Simulation summary

Formula; Case; Functional; Remark; Indium-115 quadrupolar coupling C_Q [MHz]; Electric field gradient asymmetry parameter
amorphous InGaZnO4 (cooled at 3 K/ps); "In atom (with a share of the trapped electrons; neighbours O at 2.10, 2.21, 2.22 and 2.24 Å; nearest metal In at 2.80 Å; 4.08 Å from the defect) at interstitial H (charge -1; as a hydroxyl; nearest metals Ga at 2.4 Å, Ga at 2.5 Å, Zn at 2.5 Å, Ga at 2.6 Å and In at 2.7 Å)"; HSE06 on r2SCAN geometries; "such values missed their lab check, which had only other elements; a learned potential made the glass; metals trap two of the electrons, and in HSE06 such forms are almost never as stable as charge +1; includes a lasting rearrangement of the glass; the sign means little, as η is near 1"; -256; 0.91